Simulation summary

Calculations on Ce3Sc2Zr2Cu3 (P4/mmm) with DFT (PBE) yield a total magnetic moment per atom of 0.00 μB/atom.
With r2SCAN meta-GGA, we obtain for ZrTi3Ni12 (R-3m) a total magnetic moment per atom of 0.00 μB/atom.
With r²SCAN+rVV10, we obtain for K2RhO2 (Immm) (remark: the magnetic order is undecided) a total magnetic moment per atom of 0.20 μB/atom.
Calculations on YNb4Fe8 (P6/mmm) with r2SCAN meta-GGA yield a total magnetic moment per atom of 0.00 μB/atom.
Calculations on LiMo2NS3 (Pm) with r²SCAN+rVV10 yield a total magnetic moment per atom of 0.00 μB/atom.
With DFT (PBE), we obtain for CrCoB2 (Pmmn) a total magnetic moment per atom of 0.00 μB/atom.
Calculations on Cu2CdSiSe4 (I-42m) with HSEsol yield a total magnetic moment per atom of 0.00 μB/atom.
Calculations on CaY2Ir6 (I41/amd) with DFT (PBE) yield a total magnetic moment per atom of 0.00 μB/atom.
With r²SCAN+U, we obtain for NiMn2VO6 (P1) a total magnetic moment per atom of 0.70 μB/atom.
Calculations on Rb2Zn3Ga3As6 (R32) with DFT (PBEsol) yield a total magnetic moment per atom of 0.00 μB/atom.
With r2SCAN meta-GGA, we obtain for La2MgAs2 (P4/mbm) a total magnetic moment per atom of 0.00 μB/atom.
Calculations on Cd(OH)F·H2O (Cm) with r²SCAN+D4 yield a total magnetic moment per atom of 0.00 μB/atom.